First-principles data

formula  space group  case  functional  remark  result
wurtzite AlN:Si with 6.25% cation-site substitution and 2.08% of cation sites vacant for charge compensation  -  (0001) film, +3% biaxial strain, one Al44Si3N48 SQS  r2SCAN+rVV10  this method missed its lab check  k_t² 15.4 %
the gas-phase dissociation In(CH2SiMe3)Cl2 → In(CH2SiMe3)Cl + Cl  -  -  ωB97M-V//ωB97X-D3(BJ)  not checked against measurements  D_0 3.96 eV
amorphous indium gallium zinc oxide with an atomic ratio of In:Ga:Zn = 4:1:1  -  In atom (bonded to 5 O at 2.10 to 2.13 Å), no defects, quench #2  LAK on r2SCAN geometries  such values missed their lab check, which had only other elements; a learned potential made the glass  indium-115 quadrupolar coupling C_Q -139 MHz
BCl2* dissociation to BCl* + Cl* at the (111) surface of nickel  -  -  harmonic transition-state theory on r2SCAN+rVV10//rev-vdW-DF2  the same calculation in rev-vdW-DF2 missed its lab check on barriers  log10 of the rate constant of the forward reaction in s⁻¹ at 200 °C 10.7; log10 of the rate constant of the forward reaction in s⁻¹ at 300 °C 11.0; log10 of the rate constant of the forward reaction in s⁻¹ at 400 °C 11.1; log10 of the reverse rate constant in s⁻¹ at 300 °C, per site at unit coverages 2.8
NiSi  Pnma  dissolved W, rich limits set by the pure elements or spontaneous vacancies, ignoring other compounds  PBEsol on r2SCAN geometries  the same calculation in r2SCAN missed its lab check  equilibrium activation energy for diffusion by the Ni vacancy mechanism, relative to its most stable site (Ni-rich limit) 3.98 eV; equilibrium activation energy for diffusion by the Ni vacancy mechanism, relative to its most stable site (Si-rich limit) 2.78 eV
amorphous InGaZnO4 (cooled at 270 K/ps)  -  Ga atom (bonded to 4 O; 3.71 Å from the defect) at an O vacancy (charge 0; the missing O was bonded to 1 In and 3 Zn; nearest metals In at 1.4 Å, Zn at 1.7 Å, Zn at 2.1 Å, Zn at 2.4 Å and Ga at 3.7 Å)  DFT (r2SCAN)  such values missed their lab check; a learned potential made the glass; the sign means little, as η is near 1  C_Q(⁷¹Ga) 11.5 MHz; electric field gradient asymmetry parameter 0.95
isolated slab with 8 metal-atom layers built from bulk P21/c ZrO2 in the (-101) orientation  -  surface excess of 1 O per 35 Å² on each side, as peroxo species  HSE06 on r2SCAN+rVV10 geometries  not checked against measurements  surface formation energy (mean of both faces, relative to the crystal and free O2 at 0 K) 1.46 J/m2; energy with respect to the bulk monoclinic (P21/c) phase and isolated O2 at 0 K 402.4 meV per cation; ΔE_rxn for bare film + O2 → surface peroxide, per O added (negative if exothermic) 0.201 eV; absolute difference in E_vac between the top and bottom surfaces 1.23 eV; IP − IP_bare (each from the bulk valence band edge and averaged over both faces) 1.05 eV
polar orthorhombic (Pca21) HfO2 with Lu on 12.5% of the cation sites and Ta on 12.5% of the cation sites  -  stress-free, one quasi-random Hf24Lu4Ta4O64 cell, single domain, axis 1 the long one and 3 along the polarization as counted from fluorite  r2SCAN+rVV10  not checked against measurements  C44 95 GPa; C55 94 GPa; C66 136 GPa
7-layer stack of BN in Ab Bc Ca Ab Bc Ca Ab stacking  -  stacking notation starts at the bottom, capitals mark anions  DFT (LDA)  not checked against measurements  lattice parameter fixed to that of the isolated monolayer 2.489 Å; electrostatic potential step Δφ across the slab (vacuum above minus below) 890.6 mV; 2D sheet polarization normal to the plane (positive toward the top) 7.886 pC/m
interstitial O2 in an amorphous In–Ga–Zn oxide with atomic ratio In:Ga:Zn = 1:3:2  -  void-adjacent site where it sits as triplet O2 in charge state 0, neither O bonded to a metal  DFT (r2SCAN)  a learned potential made the glass; not checked against measurements, and a related check on crystals missed; one site in one model  transition level (0/2−) below Ec 0.76 eV; acceptor level (0/−) below Ec 0.85 eV; double acceptor level (−/2−) below Ec 0.67 eV
bare α-Al2O3 (0001) substrate  -  intact adsorbed ZrCp(NMe2)3, surface concentration Γ = 0.73 nm⁻²  r2SCAN on r2SCAN+rVV10 geometries  partly dissociated, with a bond stretched by over 18%; at best metastable, as a reacted form is lower  adsorbate-induced vacuum level shift relative to the adsorbate-free surface -0.55 eV
isolated system of one neutral nitrogen atom and one neutral aluminum atom  -  most stable electronic state found, E = 0 for the dissociated atoms  scalar-relativistic LDA  not checked against measurements  pair potential V(r) at r = 0.07 Å 11764.7 eV; pair potential V(r) at r = 0.1 Å 6976.9 eV; pair potential V(r) at r = 0.125 Å 4897.1 eV; pair potential V(r) at r = 0.15 Å 3615.0 eV; pair potential V(r) at r = 0.2 Å 2188.2 eV; pair potential V(r) at r = 0.25 Å 1435.5 eV
wurtzite-structure GaN containing 12.5 at.% lithium and 12.5 at.% phosphorus relative to total cations  -  stress-free, Ga36Li6P6N48 SQS supercell, one configuration, monodomain  hybrid DFT (HSE06)  not checked against measurements  C11 288 GPa; C12 102 GPa; C13 79 GPa; C33 297 GPa; C44 84 GPa
bare Mo(110) slab  -  reaction MoO2Cl2 → MoO2Cl* + Cl* at a full inhibitor layer of HCOOH (bound by HCOOH → CHO2* + ½ H2; 7.2 per nm²), less one molecule per cell,, lateral cell area: 1.54 nm²  r2SCAN+rVV10  -  shorter of the two Mo-Cl distances involved in the reaction at the transition state 2.44 Å; longer reacting Mo-Cl distance at the transition state 2.63 Å
gas-phase reaction BMe2 → BMe + Me  -  -  a collision-limit estimate on ωB97M(2)//PBE0-D3(BJ)  not checked against measurements  upper-bound log10 k(p→∞) at 200 °C, with k in s⁻¹ -18.1; upper-bound log10 k(p→∞) at 300 °C, with k in s⁻¹ -12.0; upper-bound log10 k(p→∞) at 400 °C, with k in s⁻¹ -7.7
the reaction Ti(CH3)2Cl2* + H* → Ti(CH3)Cl2* + CH4* on Al-terminated γ-TiAl(110)  -  -  rev-vdW-DF2  this method missed its lab check  activation barrier from reactants adsorbed at infinite separation 1.46 eV
hafnium (Hf)  P6_3/mmc  H at an interstitial site (H_i), energetically preferred site, H with 4 neighboring Hf, referenced to H2 gas  DFT (r2SCAN)  -  solution energy without ZPE correction -0.44 eV; ZPE-corrected solution energy -0.34 eV
monoclinic HfO2  P21/c  Al on Hf's site, charge +1, no free-carrier scattering, 1e20 defects/cm³, averaged over directions  r2SCAN + T-matrix and Boltzmann transport  this method missed its lab check on dopants that give free carriers; the host's anharmonic force constants fit less well than usual  lattice thermal conductivity κL at 300 K in the mass-only approximation for defect scattering 12.2 W/m-K
OsO4 + BH3 → OsH(O)3(BH2O) (addition, gas phase)  -  -  PBE0-D3(BJ)//ωB97X-D3(BJ)  not checked against measurements; DFT didn't confirm the whole path  singlet TS enthalpy at 298 K with respect to the isolated reactants (step 2 of 2) -18.4 kJ mol⁻¹
gas-phase dissociation AlMe3(AsH3)⁻ (in loosely held pieces) → AlMe2(AsH3)⁻ + CH3  -  -  ωB97M-V//ωB97X-D3(BJ)  not checked against measurements  dissociation energy at 0 K 3.32 eV
Si(111) with one H on each top Si atom  -  etch step (*Si)3SiH + HF(g) → (*Si)3SiF + H2(g) (HF replacing H), lateral cell area of 1.15 nm²  r2SCAN+rVV10  not checked against measurements  binding energy of the reactant on the surface before reaction (negative if bound) -0.14 eV; ΔE_rxn (separated reactants → separated products) -1.02 eV; reaction energy to the adsorbed products, referenced to the separated reactants, excluding desorption -1.06 eV; desorption energy (E_des) of the gas-phase product 0.03 eV
NO/Ru(0001) adsorption system  -  -  optB88-vdW//rev-vdW-DF2  the same calculation in rev-vdW-DF2 missed its lab check on binding energies  harmonic Gibbs free energy of adsorption at 10 Pa and 200 °C -1.57 eV; harmonic Gibbs free energy of adsorption at 10 Pa and 300 °C -1.32 eV; harmonic Gibbs free energy of adsorption at 10 Pa and 400 °C -1.07 eV
gas-phase reaction WBr4 + SiH4 → WHBr3 + SiH3Br  -  -  ωB97M-V//PBE0-D3(BJ)  not checked against measurements; oxidative addition wasn't searched  apparent enthalpy barrier of the single step at 298 K, relative to infinitely separated reactants 77.7 kJ mol⁻¹; one-step Gibbs free energy barrier at 298 K and 1 bar relative to the separated reactants 118 kJ mol⁻¹; one-step Gibbs free energy barrier at 500 K and 1 bar relative to the separated reactants 145 kJ mol⁻¹; one-step Gibbs free energy barrier at 700 K and 1 bar relative to the separated reactants 171 kJ mol⁻¹
the gas-phase ion-pair formation e⁻ + InOBr → InO⁺ (as loosely held pieces) + Br⁻ + e⁻  -  -  r2SCAN-D4//ωB97X-D3(BJ)  not checked against measurements  thermochemical threshold Eth(0 K) 8.69 eV
product complex of the gas-phase silylation Cu(P(CH3)3)(acac) + SiH4 → Cu(P(CH3)3)(SiH3) + Hacac  -  singlet; Hacac: acetylacetone (enol), acac: acetylacetonate  r2SCAN-D4//ωB97X-D3(BJ)  not checked against measurements  ΔH_298 with respect to the isolated reactants 53.0 kJ mol⁻¹
the gas-phase reaction CHCCHCCCHCHO → CHCCHCCCH + HCO  -  -  PBE0-D3(BJ)  not checked against measurements  molar enthalpy of reaction at 298 K 339.2 kJ mol⁻¹; ΔS_rxn (298 K, 1 bar) 192 J/(mol K)
rutile TiO2 with 4 Al for Ti and 4 Sb for Ti in 8 formula units  -  lowest arrangement found, stress-free, space group P-421m, the ideal rutile cell's axes a ≤ b  DFT-PBEsol  not checked against measurements  a-axis lattice constant 4.552 Å; lattice constant b 4.552 Å; length of lattice vector c 2.993 Å; V/f.u. 31.01 Å^3
Rh(111) with adsorbed cyclo-CCCHCHCHCH  -  -  rev-vdW-DF2  -  closest C(ads)–Rh(surf) contact 2.02 Å; longest intra-adsorbate C-C bond length 1.42 Å
(101) surface of α-cristobalite SiO2 with 4.9 Q³ silanols/nm²  -  band of the Si-O stretch of OH bonded to Hf and Si (mixed with the motion of the slab's own bonds; one mode per cell) at the reacting site before the step O-HfCl3* + NH3 → O-HfCl2(NH2)* + HCl (earlier: HfCl4 binds at O-H and loses Cl as HCl), lateral cell size 1.6 nm²  r2SCAN+rVV10  less sure, as it couples to atoms that were held  contribution of the assigned motion to the band 67 %
gas-phase reaction Ti(OMe)3(OtBu) → Ti(OH)(OMe)3 + Me2C=CH2  -  -  PBE0-D3(BJ)  not checked against measurements  ΔH‡ (298 K), one step 219.9 kJ mol⁻¹; entropy of activation at 298 K and 1 bar (one step) 1 J/(mol K)
CH3O3S⁻ in aqueous solution  -  singlet; ligand, in any protonation state: methanesulfonate  ωB97M-V/SMD//B3LYP-D4 with no outer waters  -  IAO charge on the most negative donor atom -1.08 e
gaseous BF(OH)⁺  -  singlet, cation of: fluoro(hydroxo)boron  ωB97X-D3(BJ)  -  Hirshfeld charge q(B) 0.76 e; Hirshfeld charge q(F) 0.03 e; Hirshfeld charge on the OH ligand 0.21 e